| Formula | Space group | Functional | Computed band-gap energy [eV] |
|---|---|---|---|
| Ni₆Pt₅ | P1 | r2SCAN | 0.00 |
| BaSrInSbO₆ | F4̄3m | HSE06 | 2.89 |
| Bi2SeS2 | Pnma | HSE06 | 1.70 |
| β-YF₃ | - | G0W0 with spin-orbit coupling | 12.25 |